Calculated properties

## In2GaAlS6 (P-6m2), at 2 GPa
PBE0@PBE results
calculated minimum vertical band gap: 2.182 eV